With r²SCAN+rVV10, we obtain for trigonal ordered CrSe0.5S1.5 (P3m1) a separation of the two highest valence bands in the VBM spin channel of 0.00 eV.
Calculations on Cs2VBr4F2 (C2/m) with r²SCAN+U+rVV10 yield a separation of the two highest valence bands in the VBM spin channel of 0.00 eV.
With r2SCAN meta-GGA, we obtain for monoclinic CmSbO4 (P21/c) a separation of the two highest valence bands in the VBM spin channel of 0.01 eV.
With r²SCAN+U, we obtain for La4FeGa3O12 (P-1) a separation of the two highest valence bands in the VBM spin channel of 0.19 eV.
Calculations on trigonal CaZnCoF6 (P-31c) with r²SCAN+U yield a separation of the two highest valence bands in the VBM spin channel of 0.00 eV and a splitting between the highest spin-up and highest spin-down valence states of 0.82 eV.
Calculations on tetragonal CeGdO2Te (I4mm) with r2SCAN meta-GGA yield a separation of the two highest valence bands in the VBM spin channel of 1.17 eV.
Calculations on monoclinic ordered Rb0.5Li0.5FeCl4 (C2/m) with r²SCAN+U+rVV10 yield a separation of the two highest valence bands in the VBM spin channel of 0.02 eV.
With r²SCAN+U, we obtain for trigonal Ag2FeScO4 (P-3m1) a separation of the two highest valence bands in the VBM spin channel of 0.00 eV.